Formula  Symmetry  System  Method  Remark  Result
alpha-gallium phosphate  -  holes in the valence band  r2SCAN + spin-orbit coupling  The holes are so heavy that they may hop rather than move in bands, which the calculation assumes  absolute Seebeck coefficient S(T = 900 K) at doping level N = 1e+18 cm⁻³ 895 uV/K; absolute Seebeck coefficient S(T = 900 K) at doping level N = 1e+19 cm⁻³ 697 uV/K; absolute Seebeck coefficient S(T = 900 K) at doping level N = 1e+20 cm⁻³ 498 uV/K; absolute Seebeck coefficient S(T = 900 K) at doping level N = 1e+21 cm⁻³ 300 uV/K
paralstonite barium calcium carbonate  -  n-type carriers  HSE06 + spin-orbit coupling  -  absolute Seebeck coefficient S(T = 900 K) at doping level N = 1e+18 cm⁻³ -634 uV/K; absolute Seebeck coefficient S(T = 900 K) at doping level N = 1e+19 cm⁻³ -436 uV/K; absolute Seebeck coefficient S(T = 900 K) at doping level N = 1e+20 cm⁻³ -242 uV/K; absolute Seebeck coefficient S(T = 900 K) at doping level N = 1e+21 cm⁻³ -71 uV/K
Ag₃Sn₂Si₃P₆  #217  n-type carriers  r2SCAN + spin-orbit coupling  The undoped crystal's own electrons and holes change the coefficient by 10 μV/K or more up to 10¹⁹ per cm³ at 600 K and up to 10²⁰ at 900 K, and the second set's often at heavier doping and lower temperature too. Those values hang on the gap, and on giving electrons and holes the same relaxation time. r2SCAN usually makes a gap too narrow. HSE06 gives these bands a gap of 0.49 eV  absolute Seebeck coefficient S(T = 900 K) at doping level N = 1e+18 cm⁻³ -12 uV/K; absolute Seebeck coefficient S(T = 900 K) at doping level N = 1e+19 cm⁻³ -40 uV/K; absolute Seebeck coefficient S(T = 900 K) at doping level N = 1e+20 cm⁻³ -192 uV/K; absolute Seebeck coefficient S(T = 900 K) at doping level N = 1e+21 cm⁻³ -125 uV/K
double perovskite barium zinc tungstate  -  n-type carriers  r2SCAN + spin-orbit coupling  -  absolute Seebeck coefficient S(T = 900 K) at doping level N = 1e+18 cm⁻³ -791 uV/K; absolute Seebeck coefficient S(T = 900 K) at doping level N = 1e+19 cm⁻³ -593 uV/K; absolute Seebeck coefficient S(T = 900 K) at doping level N = 1e+20 cm⁻³ -395 uV/K; absolute Seebeck coefficient S(T = 900 K) at doping level N = 1e+21 cm⁻³ -199 uV/K
lead gold iodide (Pb₂AuI₇)  #2  n-type carriers  r2SCAN + spin-orbit coupling  The undoped crystal's own electrons and holes change the coefficient by 10 μV/K or more up to 10¹⁹ per cm³ at 900 K, and the second set's often at heavier doping and lower temperature too. Those values hang on the gap, and on giving electrons and holes the same relaxation time. r2SCAN usually makes a gap too narrow. HSE06 gives these bands a gap of 1.29 eV  absolute Seebeck coefficient S(T = 900 K) at doping level N = 1e+18 cm⁻³ -370 uV/K; absolute Seebeck coefficient S(T = 900 K) at doping level N = 1e+19 cm⁻³ -480 uV/K; absolute Seebeck coefficient S(T = 900 K) at doping level N = 1e+20 cm⁻³ -315 uV/K; absolute Seebeck coefficient S(T = 900 K) at doping level N = 1e+21 cm⁻³ -106 uV/K
wurtzite-stannite copper zinc silicon selenide  -  n-type carriers  HSE06 + spin-orbit coupling  -  absolute Seebeck coefficient S(T = 900 K) at doping level N = 1e+18 cm⁻³ -422 uV/K; absolute Seebeck coefficient S(T = 900 K) at doping level N = 1e+19 cm⁻³ -235 uV/K; absolute Seebeck coefficient S(T = 900 K) at doping level N = 1e+20 cm⁻³ -125 uV/K
calcium zinc silicide (CaZnSi)  #194  n-type carriers  r2SCAN + spin-orbit coupling  The undoped crystal's own electrons and holes change the coefficient by 10 μV/K or more up to 10²¹ per cm³ at 300 K, up to 10²¹ at 600 K and up to 10²¹ at 900 K, and the second set's often at heavier doping and lower temperature too. Those values hang on the overlap, and on giving electrons and holes the same relaxation time. r2SCAN can close a real gap. HSE06 gives these bands no gap  absolute Seebeck coefficient S(T = 900 K) at doping level N = 1e+18 cm⁻³ -25 uV/K; absolute Seebeck coefficient S(T = 900 K) at doping level N = 1e+19 cm⁻³ -26 uV/K; absolute Seebeck coefficient S(T = 900 K) at doping level N = 1e+20 cm⁻³ -34 uV/K; absolute Seebeck coefficient S(T = 900 K) at doping level N = 1e+21 cm⁻³ -76 uV/K
GeP2S6  R3  electrons  HSE06 + spin-orbit coupling  -  absolute Seebeck coefficient S(T = 900 K) at doping level N = 1e+18 cm⁻³ -695 uV/K; absolute Seebeck coefficient S(T = 900 K) at doping level N = 1e+19 cm⁻³ -498 uV/K; absolute Seebeck coefficient S(T = 900 K) at doping level N = 1e+20 cm⁻³ -309 uV/K; absolute Seebeck coefficient S(T = 900 K) at doping level N = 1e+21 cm⁻³ -140 uV/K
Al₂SbP  #122  n-type carriers  r2SCAN + spin-orbit coupling  -  absolute Seebeck coefficient S(T = 900 K) at doping level N = 1e+18 cm⁻³ -620 uV/K; absolute Seebeck coefficient S(T = 900 K) at doping level N = 1e+19 cm⁻³ -423 uV/K; absolute Seebeck coefficient S(T = 900 K) at doping level N = 1e+20 cm⁻³ -234 uV/K; absolute Seebeck coefficient S(T = 900 K) at doping level N = 1e+21 cm⁻³ -90 uV/K
zinc-blende GaN  F-43m  holes  HSE06 + spin-orbit coupling  -  absolute Seebeck coefficient S(T = 900 K) at doping level N = 1e+18 cm⁻³ 766 uV/K; absolute Seebeck coefficient S(T = 900 K) at doping level N = 1e+19 cm⁻³ 568 uV/K; absolute Seebeck coefficient S(T = 900 K) at doping level N = 1e+20 cm⁻³ 370 uV/K; absolute Seebeck coefficient S(T = 900 K) at doping level N = 1e+21 cm⁻³ 182 uV/K
copper germanium sulfide  #44  n-type carriers  r2SCAN + spin-orbit coupling  The undoped crystal's own electrons and holes change the coefficient by 10 μV/K or more up to 10¹⁹ per cm³ at 300 K, up to 10²⁰ at 600 K and up to 10²⁰ at 900 K, and the second set's often at heavier doping and lower temperature too. Those values hang on the overlap, and on giving electrons and holes the same relaxation time. r2SCAN can close a real gap. HSE06 gives these bands a gap of 0.65 eV  absolute Seebeck coefficient S(T = 900 K) at doping level N = 1e+18 cm⁻³ -51 uV/K; absolute Seebeck coefficient S(T = 900 K) at doping level N = 1e+19 cm⁻³ -54 uV/K; absolute Seebeck coefficient S(T = 900 K) at doping level N = 1e+20 cm⁻³ -84 uV/K; absolute Seebeck coefficient S(T = 900 K) at doping level N = 1e+21 cm⁻³ -82 uV/K
RbZnBP₂O₈  #2  holes in the valence band  HSE06 + spin-orbit coupling  The holes are so heavy that they may hop rather than move in bands, which the calculation assumes  absolute Seebeck coefficient S(T = 900 K) at doping level N = 1e+18 cm⁻³ 889 uV/K; absolute Seebeck coefficient S(T = 900 K) at doping level N = 1e+19 cm⁻³ 691 uV/K; absolute Seebeck coefficient S(T = 900 K) at doping level N = 1e+20 cm⁻³ 492 uV/K; absolute Seebeck coefficient S(T = 900 K) at doping level N = 1e+21 cm⁻³ 295 uV/K
BaSi4O9  P-6c2  electrons  r2SCAN + spin-orbit coupling  -  absolute Seebeck coefficient S(T = 900 K) at doping level N = 1e+18 cm⁻³ -588 uV/K; absolute Seebeck coefficient S(T = 900 K) at doping level N = 1e+19 cm⁻³ -391 uV/K; absolute Seebeck coefficient S(T = 900 K) at doping level N = 1e+20 cm⁻³ -205 uV/K; absolute Seebeck coefficient S(T = 900 K) at doping level N = 1e+21 cm⁻³ -88 uV/K
Cs2GeF6  Fm-3m  holes  HSE06 + spin-orbit coupling  The holes are so heavy that they may hop rather than move in bands, which the calculation assumes  absolute Seebeck coefficient S(T = 900 K) at doping level N = 1e+18 cm⁻³ 1007 uV/K; absolute Seebeck coefficient S(T = 900 K) at doping level N = 1e+19 cm⁻³ 810 uV/K; absolute Seebeck coefficient S(T = 900 K) at doping level N = 1e+20 cm⁻³ 612 uV/K; absolute Seebeck coefficient S(T = 900 K) at doping level N = 1e+21 cm⁻³ 416 uV/K
pyrite-type cadmium peroxide  -  n-type carriers  HSE06 + spin-orbit coupling  -  absolute Seebeck coefficient S(T = 900 K) at doping level N = 1e+18 cm⁻³ -791 uV/K; absolute Seebeck coefficient S(T = 900 K) at doping level N = 1e+19 cm⁻³ -593 uV/K; absolute Seebeck coefficient S(T = 900 K) at doping level N = 1e+20 cm⁻³ -394 uV/K; absolute Seebeck coefficient S(T = 900 K) at doping level N = 1e+21 cm⁻³ -190 uV/K
Bi2Cu2O2SeS  P4mm  electrons  HSE06 + spin-orbit coupling  -  absolute Seebeck coefficient S(T = 900 K) at doping level N = 1e+18 cm⁻³ -417 uV/K; absolute Seebeck coefficient S(T = 900 K) at doping level N = 1e+19 cm⁻³ -356 uV/K; absolute Seebeck coefficient S(T = 900 K) at doping level N = 1e+20 cm⁻³ -191 uV/K; absolute Seebeck coefficient S(T = 900 K) at doping level N = 1e+21 cm⁻³ -94 uV/K